Σ11(332) W GB co-doped with H at the large-volume substitutional site and O at interstitial position 3 by LDA (CP2K, on a learned potential's structure) => resistance-area product 2.088 fΩ m²
C-segregated Σ5(310) boundary in Mo (interstitial position 1) by r2SCAN (our DFT code, on a learned potential's structure, lead ang: 30, mesh ang: 28, transmission mesh ang: 130) => resistance-area product 1.685 fΩ m²
Σ9(221) GB in Cu by LDA (CP2K, on a learned potential's structure) => resistance-area product 0.237 fΩ m²
Ir Σ11(113) grain boundary with Si substituted at the tight site by r2SCAN (our DFT code, on a learned potential's structure, cutoff ev: 500, lead ang: 28, mesh ang: 28, transmission mesh ang: 130) => resistance-area product 1.085 fΩ m²
Σ13(320) grain boundary in Cu with substitutional S at the loose site by r2SCAN (our DFT code, on a learned potential's structure, cutoff ev: 500, lead ang: 26, mesh ang: 30, transmission mesh ang: 130) => resistance-area product 0.733 fΩ m²
Σ5 (210) symmetric tilt grain boundary in molybdenum by LDA (SIESTA, on a learned potential's structure, basis: double-ζ polarised, mesh ang: 28, reach ang: 12, transmission mesh ang: 130) => resistance-area product 0.803 fΩ m²
(10-14) grain boundary in Ru with O at interstitial sites 1 and 3 by r2SCAN (CP2K, on a learned potential's structure, mesh ang: 28, transmission mesh ang: 130) => resistance-area product 0.79 fΩ m²
a Σ9(114) grain boundary in Mo, second form, with S in hole 3 by LDA (CP2K, on a learned potential's structure, mesh ang: 28, transmission mesh ang: 130) => resistance-area product 1.184 fΩ m²
(10-11) GB in Ru with C inserted in interstice 1 by r2SCAN (our DFT code, on a learned potential's structure, lead ang: 28, mesh ang: 28, transmission mesh ang: 180) => resistance-area product 0.629 fΩ m²
a Σ5(310) grain boundary in Mo with O in hole 1 and S in hole 2 by LDA (CP2K, on a learned potential's structure, grid ry: 600, mesh ang: 28, transmission mesh ang: 130) => resistance-area product 1.587 fΩ m²
a Σ27(115) grain boundary in Cu with C in hole 1 and C for its roomy atom by r2SCAN (our DFT code, on a learned potential's structure) => resistance-area product 0.756 fΩ m²
a Σ11(113) grain boundary in Ir with B in hole 1 by r2SCAN (our DFT code, on a learned potential's structure, mesh ang: 28, transmission mesh ang: 130) => resistance-area product 0.427 fΩ m²
Σ19 grain boundary on the (331) plane of iridium with nitrogen in interstitial hole 1 by LDA (CP2K, on a learned potential's structure) => resistance-area product 0.755 fΩ m²
a Σ13(510) grain boundary in Mo with S in hole 1 and C in hole 2, in a 2-fold cell by r2SCAN (CP2K, on a learned potential's structure, mesh ang: 28, transmission mesh ang: 130) => resistance-area product 0.845 fΩ m²
grain boundary on the (10-12) plane in Ru by LDA (CP2K, unrelaxed, basis: double-ζ polarised, mesh ang: 28, reach ang: 12, transmission mesh ang: 130) => resistance-area product 0.554 fΩ m²
Mo Σ11(332) GB with O substituted at its most open site by r2SCAN (our DFT code, on a learned potential's structure, transmission mesh ang: 130) => resistance-area product 0.921 fΩ m²